{"compound": "Y6Rh5Cu", "space_group": "Cmmm", "method": "r2SCAN", "calculated bandgap energy [eV]": 0.00}
{"compound": "BaMn2OTe2", "space_group": "Imm2", "method": "r2SCAN", "bulk elastic modulus [GPa]": 42}
{"compound": "MnGeP2 chalcopyrite (110)", "method": "r2SCAN", "specific surface energy [J/m²]": 0.89}
{"compound": "Y2InH", "space_group": "P4/nmm", "method": "r2SCAN", "crystallographic density D_x [g cm⁻³]": 5.53, "decomposition energy ΔE_d (compound minus competing phases) [meV/atom]": 89, "cohesive energy [eV per atom]": 3.82, "electronic density of states at the Fermi level N(E_F) [per eV per atom]": 0.49}
{"compound": "ScAsSe3", "space_group": "P63/m", "method": "r2SCAN+rVV10", "calculated bandgap energy [eV]": 1.28}
{"compound": "MoNF", "space_group": "P63mc", "method": "r2SCAN+D4", "total magnetic moment per atom [μB/atom]": 0.00}
{"compound": "LuC", "space_group": "Fm-3m", "system": "wavelength: 633, thickness: 10", "method": "r2SCAN", "lowest of the three principal plasma energies [eV]": 7.18, "middle principal plasma frequency normalised by the highest": 1, "transparency bandwidth above the lowest plasmon energy [eV]": 0.00, "R(633 nm) [%]": 79, "−ε_1/ε_2 at 633 nm": 2.18, "CIE 1976 lightness (L*)": 89}
{"compound": "Al2GeSe", "space_group": "Pmc21", "method": "r2SCAN+rVV10", "bulk elastic modulus [GPa]": 64}
{"compound": "Nb4Fe5Sb4 (221)", "space_group": "P-43m", "method": "r2SCAN", "specific surface energy [J/m²]": 1.71}
{"compound": "Y3Se2S", "space_group": "Immm", "method": "PBEsol", "bulk resistivity at room temperature [micro-ohm cm]": 29.7}
{"compound": "kesterite Ag2ZnGeS4", "method": "r2SCAN", "BTE-calculated LTC along the a axis at 300 K using r2SCAN [W m⁻¹ K⁻¹]": 0.74, "lattice thermal cond. κ_latt ∥ b (T = 300 K, r2SCAN, Boltzmann eq.) [W m⁻¹ K⁻¹]": 0.74, "c-axis phonon thermal conductivity κ_ph at T = 300 K (Boltzmann transport equation, r²SCAN meta-GGA) [W m⁻¹ K⁻¹]": 0.63, "mean free path above which phonons carry half of the heat at 300 K (Boltzmann transport, r²SCAN) [nm]": 6.1, "isotropic average of the lattice thermal conductivity tensor at 300 K without isotopic disorder (phonon Boltzmann equation, r2SCAN meta-GGA) [W m⁻¹ K⁻¹]": 0.71, "four-phonon scattering rate of heat-carrying phonons normalized to their total rate at 300 K (Boltzmann equation, r2SCAN functional) [%]": 34.0}
{"compound": "ZnAlSiN3", "space_group": "P21", "method": "HSE06", "total magnetic moment per atom [μB/atom]": 0.00}